{"formula": "orthorhombic GaB4P4Sb", "sg": "Imm2, No. 44", "xc": "GGA-PBEsol", "reflectance at 589 nm [%]": 31.62, "refractive index at 589 nm": 3.566, "extinction coefficient at 589 nm": 0.107, "refractive index at 193 nm": 1.750, "extinction coefficient at 193 nm": 3.273}
{"formula": "AsP3", "sg": "R3m", "xc": "rev-vdW-DF2", "reflectance at 589 nm [%]": 42.72, "refractive index at 589 nm": 4.303, "extinction coefficient at 589 nm": 1.389, "refractive index at 193 nm": 1.012, "extinction coefficient at 193 nm": 2.677}
{"formula": "V5Ir", "sg": "Cmmm", "case": "at 2 GPa", "xc": "GGA-PBEsol", "reflectance at 589 nm [%]": 61.88, "refractive index at 589 nm": 3.491, "extinction coefficient at 589 nm": 4.058, "refractive index at 193 nm": 1.067, "extinction coefficient at 193 nm": 2.589}
{"formula": "orthorhombic TiPdGe", "sg": "Pnma, No. 62", "case": "-0.5% (100) biaxial strain", "xc": "r²SCAN", "reflectance at 589 nm [%]": 54.94, "refractive index at 589 nm": 3.302, "extinction coefficient at 589 nm": 3.287, "refractive index at 193 nm": 1.630, "extinction coefficient at 193 nm": 1.967}
{"formula": "Ru4Pd4Ni", "sg": "I4/mmm", "case": "+1% uniaxial strain along [001]", "xc": "r²SCAN", "reflectance at 589 nm [%]": 77.17, "refractive index at 589 nm": 2.661, "extinction coefficient at 589 nm": 5.763, "refractive index at 193 nm": 0.766, "extinction coefficient at 193 nm": 2.134}
{"formula": "PbSn2ZnTe4", "sg": "Pmm2", "case": "at 1.5 GPa", "xc": "r²SCAN", "reflectance at 589 nm [%]": 54.59, "extinction coefficient at 589 nm": 3.030, "refractive index at 193 nm": 1.343, "extinction coefficient at 193 nm": 1.799}
{"formula": "tetragonal Ti2TaVN2", "sg": "P4mm, No. 99", "case": "-1.5% (100) biaxial strain", "xc": "r²SCAN", "reflectance at 589 nm [%]": 54.17, "refractive index at 589 nm": 2.860, "refractive index at 193 nm": 1.739}
{"formula": "tetragonal In2GaTe2S", "sg": "P4mm, No. 99", "xc": "rev-vdW-DF2", "reflectance at 589 nm [%]": 38.84, "refractive index at 589 nm": 3.367, "extinction coefficient at 589 nm": 1.718, "refractive index at 193 nm": 0.902, "extinction coefficient at 193 nm": 1.948}